We ran DD-r²SCANH on Mo3Se2S2Te2 (Cm) and found that its calculated band gap E_g is 1.1 eV. When a Si_O center (3-fold site) in ferroelectric orthorhombic hafnium oxide (1 in 16) is calculated with GW (G0W0@r²SCAN), the calculated largest energy gap near the Fermi level is 3.036 eV and the calculated HOMO-LUMO gap is 3.036 eV. Measurements on HfO2 (phase not stated) find a band gap of 6.0 eV (gate dielectric). When Bi substituting for Pt in Pt2Si (I4/mmm) (1 in 32) is calculated with r2SCAN, the DOS within ~0.4 eV of E_F is 0.304 states/eV per atom. We ran HSE06 on the (110) surface of ScZrZn2 (P4/mmm) (9.2 Å film) and found that its DOS within ~0.2 eV of E_F is 0.563 states/eV per atom. We ran DD-r²SCANH on InAlPAs (P1) and found that its calculated largest energy gap near the Fermi level is 2.006 eV and its calculated HOMO-LUMO gap is 2.006 eV. When a CoIn2(100) slab (#70) (6.4 Å film) is calculated with HISS, the calculated band gap E_g is 0.0 eV. We ran WC on an indium arsenide(001) slab (#136) (4.3 Å film) and found that its ionization potential is 5.4 eV. Experimentally, InAs (F-43m) has an ionisation energy of 5.42 eV. We ran PBEsol on ordered BaZn2Si0.5Ge1.5O7 (#6) and found that its volume is 15 A^3/atom. When SnSbSe3 (R-3) is calculated with r²SCAN+D3(BJ), the volume is 29 A^3/atom. We ran HSE06+D3(BJ) on a sheet of Hf2TiSnS8 (C2/m) (1 layer) and found that its ionization potential is 7.0 eV. When La2Y2PtCu3 (#25) is calculated with HISS+SOC, the calculated band gap E_g is 0.0 eV. When a Pt5Ni(10-10) slab (#189) (16.3 Å film) is calculated with HISS (remark: doubtful: the run may have ended in a false, metastable or unconverged electronic or spin state), the magnetization M is 0.6 μB/atom. When HfMoGe (Pnma) is calculated with MACE-MPA-0 (machine-learned potential), the heat of formation is -0.6 eV per atom. When the (110) surface of RbBi2Br7 (P-1) (12.7 Å film) is calculated with vdW-DF3-opt1 (remark: doubtful: it includes the strain energy of another functional's geometry), the surface energy γ is 0.3 J/m^2. When a Ta6CrRu(100) slab (#139) (11.2 Å film) is calculated with HSE06, the calculated band gap E_g is 0.0 eV. When BaSn3O4 (#190) is calculated with HSE06, the calculated largest energy gap near the Fermi level is 2.578 eV and the calculated HOMO-LUMO gap is 2.578 eV.